RuPtNi2 (#123) was studied in WC (remark: doubtful: it includes the strain energy of another functional's geometry), where its formation energy from the elements equals 0.02 eV atom⁻¹.
Al incorporated on the Fe sublattice (Al_Fe) in L12 FePd3 (site fraction 1/8) was studied in MS-PBEl, where its electronic DOS in a window of about ±0.4 eV centered on the Fermi energy equals 0.777 states/eV per atom, its spin polarisation near the Fermi level equals -33.67 %, its total spin moment ms of the cell equals 31.29 Bohr magnetons and its maximum atom-resolved spin moment equals 3.451 Bohr magnetons.
Within MACE-MPA-0 (machine-learned potential), Hf2Zr2NbN5 (#107) is found to have a compression modulus of 272 GPa.
Ta incorporated on the Ti sublattice (Ta_Ti) in Mg2ZrTiO6 (#99) (site fraction 1/4) was studied in SCAN+rVV10 (remark: doubtful: it includes the strain energy of another functional's geometry), where its substitution energy E_sub equals 1.87 eV.
Within r²SCAN, the (100) surface of Ta3Pd (Cmmm) (6.9 Å film) is found to have an average nearest-neighbour interatomic distance of 2.700 Å, a slab thickness between the outermost nuclei of 5.388 Å and a minimum nearest-neighbour distance of 2.658 Å.
Pd incorporated on the Ru sublattice (Pd_Ru) (site 1 of 2) in Ru3Rh2CoAl6 (#12) (site fraction 1/6) was studied in PBEsol, where its electronic DOS in a window of about ±0.4 eV centered on the Fermi energy equals 0.304 states/eV per atom.
LiTl2FeF6 (#225) was studied in PBEsol+U, where its maximum atom-resolved spin moment equals 4.243 Bohr magnetons.
Within HSE06, Au3Sb2 (#72) (remark: doubtful: it includes the strain energy of another functional's geometry) is found to have a formation energy from the elements of 0.02 eV atom⁻¹.